Simulation summary

r2SCAN gives N on O's site near the interface of amorphous HfO2 on amorphous InGa3Zn2O8 (1.1 Å into the amorphous HfO2 from interface 1, at a site bonded to 3 Hf) (remark: one site in one model; shallow levels aren't counted; includes a wider rearrangement of the stack; a more oxidized form may be more stable) a stable charge state at the VBM of amorphous InGa3Zn2O8 of 5 e and a defect charge state with the Fermi level at the conduction band edge of amorphous InGa3Zn2O8 of -1 e.